Ir(111)/Pca2_1-Hf$_{0.5}$Zr$_{0.5}$O$_2$(111)/Ir(111) junction in short circuit, 6 cation planes thick, ordered alloy, fcc Ir strained to fit the film, abrupt single-domain model, polarization counted from cubic fluorite, with 1/2 F added for each outermost cation at its top interface, polarized away from the top interface, at the interface that the polarization points away from / r2SCAN+rVV10 (remark: not checked against measurements) / distance along the interface normal from the film's last cations to the 1st electrode layer: 3.53 Å / vertical buckling in the electrode's terminating layer at the interface: 0.21 Å / total Bader charge in the interface-side half of the electrode slab: 2.89 e/nm² / average Bader charge per F atom in the film's outermost F layer: -0.78 e / average Bader charge per O atom in the film's outermost O layer: -1.13 e / largest outward offset of the film's F from its terminal cation layer: 1.24 Å
CH$_3$ on Cp-precovered Ru(10$\bar{1}$5) (1.8 Cp/nm²), 1.69 nm² cell / rev-vdW-DF2 / net adsorbate charge (Bader partitioning of the electron density): -0.32 e / work function change upon adsorption, ΔΦ: -0.06 eV / highest adsorbate normal-mode frequency (harmonic approximation): 3000 cm-1